r2SCAN run on Hf2Co3 (Cmce) finished: largest spin magnetic moment in an atom-centered sphere = 1.73 μ_B, relative energy of the lowest-lying non-altermagnetic spin structure (lowest altermagnet taken as zero) = -44 meV per magnetic atom
r²SCAN+U run on Sr2HfVO6 (C2/m) finished: largest spin magnetic moment in an atom-centered sphere = 0.77 μ_B
r2SCAN run on CrOSe (C2/m) finished: largest spin magnetic moment in an atom-centered sphere = 2.46 μ_B
r2SCAN run on Ti2CrFeIr2Al2 (P-4m2) finished: largest spin magnetic moment in an atom-centered sphere = 2.84 μ_B